Calculated properties

At the DFT-PBE level, Y2TaNbO8 (C222) (+1.2% uniaxial strain parallel to [001]) shows a V/N of 15.0 Å^3/atom.

At the CHGNet 0.3.0 (machine-learned potential) level, Sc4AlN5 (I4/mmm) (under 2.5 GPa) (remark: without LO-TO splitting) shows a top zone-centre optical mode of 664 cm-1.

According to DFT-PBE, high quartz (silica) (+1.5% isotropic strain within the (10-10) plane) (remark: doubtful) has a harmonic mean of the directional hole effective masses of 3.106 mₑ.

According to HSE06@PBE, Ga3AlN4 (P3m1) (+0.5% isotropic strain within the (10-10) plane) has a calculated bandgap energy of 3.55 eV. In the lab, Al0.25Ga0.75N (alloy) shows an optical gap of 4.2 eV (film, nanostructure, 10 K, approximate absorption edge, waveguide layer in GaN quantum dot heterostructure, photoluminescence excitation).

At the PBE0@PBE level, Si6GeC5 (P31m) shows a calculated minimum direct energy gap of 2.931 eV.

At the r2SCAN+D3(BJ) level, HfPtS4 (P2/m) (-1.5% biaxial strain in the (100) plane) shows a harmonic mean of the directional hole effective masses of 0.654 mₑ, a strain-induced change in total energy of 4.930 meV atom⁻¹ and an average of the two in-plane principal stresses (tension taken as positive) of -2.515 GPa.

According to DFT-PBE, ferric sulfide (R-3c) has a calculated bandgap energy of 0.00 eV.

At the DFT-PBE level, SnGeSi2O8 (C2) (+2% strain along [100], no Poisson relaxation) shows a calculated minimum direct energy gap of 3.309 eV.

At the DFT-PBE level, CuInHf2O6 (P4/mmm) shows a ΔHf of -2.02 eV/atom.

At the PBE+D3(BJ) level, Al4PAs3 (Cm) (lattice parameters set to Ga4PAs3 values) shows a harmonic mean of the directional hole effective masses of 0.268 mₑ.

According to rev-vdW-DF2, WMo3Te8 (Imm2) (+1% uniaxial strain along [001], other dimensions held) has a mean distance to the closest neighbouring atom of 2.734 Å, a shortest Mo–neighbor distance in the first coordination shell of 2.733 Å and a first-shell Mo bond distance (max.) of 2.741 Å.

According to HSE06+D3(BJ), an atomically thin sheet of gallium germanium telluride has a calculated minimum direct energy gap of 1.447 eV.

At the rSCAN level, Fe5CoNi2B8 (Pm) (+2% uniaxial strain along [100]) shows a net magnetization of 0.63 Bohr magnetons per atom.

According to MACE-MPA-0 (machine-learned potential), Fe2MnNiB4 (Pm) has a V/N of 7.8 Å^3/atom.

At the DFT-PBEsol level, magnesium oxide (+2% uniaxial strain parallel to [111]) shows an a of 4.230 Å, a theoretical density of 3.537 g/cm³, a mean distance to the closest neighbouring atom of 2.115 Å, a shortest Mg–neighbor distance in the first coordination shell of 2.115 Å, a first-shell Mg bond distance (max.) of 2.115 Å and an average lateral strain of -0.274 %. As measured, unstrained MgO (periclase, cubic, Fm-3m) has a density of 3.6 g/cm³. As measured, unstrained MgO (rock-salt, Fm-3m) has a = 4.21 Å (298 K).

According to HSE06@PBE, an atomically thin sheet of WMoSe4 (uniaxial ε = +2.4% along the shortest lattice translation) has a calculated bandgap energy of 2.00 eV.

According to HSE06@PBE, CsAu2I3 (Cmcm) has a calculated minimum direct energy gap of 2.371 eV.

At the DFT-PBE level, HfZrSi2 (Pmc2_1) shows a first-shell Zr bond distance (max.) of 2.914 Å.

According to PET-OMat-S (machine-learned potential), Zr2MoRu3Si3 (Amm2) has a V/N of 15.4 Å^3/atom.

According to DFT-PBEsol, La2Mn3Ir3Ge4 (P2/m) (-0.75% biaxial strain in the (001) plane) has a net magnetization of 0.54 Bohr magnetons per atom.

At the DFT-PBE level, ZrMoC2 (R-3m) (under 9 GPa) shows an a of 3.156 Å, a lattice parameter c of 15.51 Å, a theoretical density of 7.862 g/cm³ and a mean distance to the closest neighbouring atom of 2.213 Å.

At the HSE06@PBE level, SnSiO4 (Pmmm) (under 20 GPa) shows a calculated minimum direct energy gap of 4.659 eV.

At the DFT-PBEsol level, BaSrCr2O6 (Fm-3m) shows a density of states N(E) averaged over approximately EF ± 0.2 eV of 0.711 states/eV per atom and a maximum spin magnetic moment on a single atom of 1.583 μ_B.

According to DFT-PBEsol, Ir7Pt (Cmmm) (-1.2% isotropic strain within the (010) plane) has a V/N of 14.0 Å^3/atom.

At the optB88-vdW level, SiGe (Imm2) shows a calculated bandgap energy of 0.58 eV. Experiment gives Si0.5Ge0.5 (alloy, amorphous) an optical gap of 1.45 eV (film, hydrogenated a-Si,Ge:H, about 50 at.% Ge, glow discharge, Tauc plot).

At the PBE+D3(BJ) level, W4SSe7 (Cm) shows a V/N of 19.6 Å^3/atom.

According to AM05, hafnium disilicide (Fddd) has a ΔHf of -0.67 eV/atom.

At the DFT-PBEsol level, RbBa4Sb3O (I4/mcm) shows a calculated bandgap energy of 0.85 eV.

According to rigid-ion Morse (force field), MgZn5O6 (R3) (-1% isotropic strain within the (0001) plane) has a V/N of 11.6 Å^3/atom.

At the DFT-PBEsol level, CuBiOTe (P4/nmm) (+2% biaxial strain in the (100) plane) shows a strain-induced change in total energy of 5.454 meV atom⁻¹ and an average of the two in-plane principal stresses (tension taken as positive) of 2.276 GPa.

At the revTPSS level, W4Mo3N7 (P-6m2) (ordered, space group P-6m2, 14% unlike pairs) shows a density of states N(E) averaged over approximately EF ± 0.4 eV of 0.531 states/eV per atom.

At the PBE+D3(BJ) level, W3MoS7Se (P3m1) (-1.5% strain along [1-100], no Poisson relaxation) shows a harmonic mean of the directional hole effective masses of 0.888 mₑ, a strain-induced change in total energy of 3.251 meV atom⁻¹ and a tension-positive uniaxial stress of -3.812 GPa.